First-principles data

compound; system; method; remark; result
c-Si; Be substitutional, spin state with total moment 1 μB for defect charge -1 and 0 μB for defect charge -2; HSE06 hybrid DFT; such barriers missed their lab check, and real ones can be far lower; E_b,n (classical, CC diagram, q = -1 before capture) 0.36 eV
Rh(acac)(CO)2 adsorbed on Rh(111) precovered with 6.4 CH3 per nm²; 1.57 nm² cell, acac: acetylacetonate; rev-vdW-DF2; -; "shortest adsorbate-surface Rh-Rh bond length 2.70 Å; nearest surface Rh distance from adsorbate C 1.92 Å; d_max(C-C) within the adsorbate 1.51 Å; d(Rh–O) in the adsorbate 2.07 Å; largest C-O bond length inside the adsorbate 1.28 Å; largest Rh-C bond length inside the adsorbate 2.04 Å"
5-atom iron nucleus on the surface of monolayer MoS2; before reaction with the surface; DFT (PBEsol); "the same calculation in r2SCAN+rVV10 missed its lab check; rests on an intact structure that is metastable against reacting with the surface; the flat form isn't level"; energy of the heaped or upright form less the flat-lying form -0.98 eV
a-HfO2 slab with 6.7 surface OH per nm²; "reaction [C2H5O]* + HfCl4 → Cl* + [C2H5O]HfCl3 at a full inhibitor layer of ethanol (bound by EtOH + OH* → C2H5O* + H2O; 5.9 per nm²), 1.19 nm² supercell, gas pressure 10 Pa"; transition-state theory on HSE06-D3(BJ)//r²SCAN+rVV10; "not checked against measurements; from a constrained structure, not a true saddle; one patch of a glass that a learned potential made; the top may be a constrained point on the way into the layer; with estimated vibrations"; "activation energy of the reaction from the adsorbed state, from the local Arrhenius slope at 250 °C 0.50 eV; base-10 logarithm of the unimolecular rate constant from the adsorbed state in s⁻¹ at 250 °C 7.2; log10 of the reaction probability at 250 °C -3.2"
the reaction SiHCH3* → SiCH3* + H* on Mo(110); -; rev-vdW-DF2; not checked against measurements; energy change of the surface reaction, each species adsorbed on its own -0.39 eV
the reaction Ru(acac)2(CO)2* + O* → Ru(acac)(CO)2* + CH3C(O)2CHC(CH3)O* on Ru(0001); acac: acetylacetonate; optB88-vdW//rev-vdW-DF2; this method puts whole depositions too far uphill; energy change of the surface reaction, each species adsorbed on its own -0.37 eV
SiH2Cl2(ads) → SiHCl2(ads) + H(ads) on Si-terminated CoSi2(111); -; harmonic transition-state theory on r²SCAN+rVV10//rev-vdW-DF2; "the same calculation in rev-vdW-DF2 missed its lab check on barriers; the saddle is mainly another motion than the bond's breaking"; "base-10 logarithm of the forward reaction rate constant in s⁻¹ at 200 °C 9.8; base-10 logarithm of the forward reaction rate constant in s⁻¹ at 300 °C 10.2; base-10 logarithm of the forward reaction rate constant in s⁻¹ at 400 °C 10.5; log10 of the reverse rate coefficient in s⁻¹ per surface site at 300 °C, for unit coverages of the reacting species -0.3; log10 of the reaction probability per gas-surface collision at 300 °C -2.7"
4H-CSi; pair made of an O atom occupying a C lattice site and an interstitial H atom, 4H polytype, charge +1, on the C site with 4 Si at 1.88 to 1.90 Å, atom: Si with 1 H at 1.77 Å, 3 C at 1.87 to 1.88 Å and 1 O at 1.97 Å, 1.8 Å from the defect; HSE06 ΔSCF on r²SCAN geometries; "such values missed their lab check; the frozen core may make Si's shifts 10 to 20% too large"; "Si 2p core-level shift relative to the same site in the perfect crystal 1.44 eV; Si 2p core-level binding energy shift relative to the average over Si sites in the perfect crystal 1.42 eV"